Simulation summary

With r²SCAN+rVV10, we obtain for the reaction MoOCl4 → MoOCl3* + Cl* on amorphous Al₂O₃ with 7.2×10¹⁴ OH/cm² (1.11 nm² cell) (remark: one patch of a glass that a learned potential made; the saddle may be that of another motion; the slab has a lower form) a partial charge of the reacting Al atom at the transition state from Bader analysis of 2.58 e, a partial charge of the reacting O atom at the transition state from Bader analysis of -1.33 e, a partial charge of the reacting Mo atom at the transition state from Bader analysis of 2.42 e and a partial charge of the reacting Cl atom at the transition state from Bader analysis of -0.83 e.
Calculations on the reaction O-AlMe2* + H → O-AlMe* + CH4 (ligand's removal by a hydrogen atom; following O-H* + AlMe3 → O-AlMe2* + CH4; the grafted Al is bonded to one O and one OH of the surface) on α-cristobalite SiO2(101) with 4.9 single silanols per nm² (1.63 nm² cell) with r²SCAN+rVV10 yield a QTAIM (Bader) charge of the reacting Al atom at the transition state of 2.31 e, a QTAIM (Bader) charge of the reacting C atom at the transition state of -0.55 e and a QTAIM (Bader) charge of the reacting H atom at the transition state of -0.15 e.
With r²SCAN+rVV10, we obtain for the reaction NH3(g) + H* → NH2* + H2(g) (exchange with a surface group; the molecule's H atom bonds to the surface group's H atom, and the rest of the molecule stays on the surface) at a surface Al atom on AlN (101̄0) surface, otherwise clean (1.23 nm² cell) (remark: the saddle covers only a later part of the step; the saddle may be that of another motion) a QTAIM (Bader) charge of the reacting Al atom at the transition state of 2.52 e and a QTAIM (Bader) charge of the reacting N atom at the transition state of -1.56 e.